When an atomically thin sheet of SnHfS₂SeTe is calculated with PBEsol (remark: doubtful: it includes the strain energy of another functional's geometry), the enthalpy of mixing from the two-dimensional end members Sn₂S₂SeTe and Hf₂S₂SeTe of the same structure type is 18.83 meV atom⁻¹.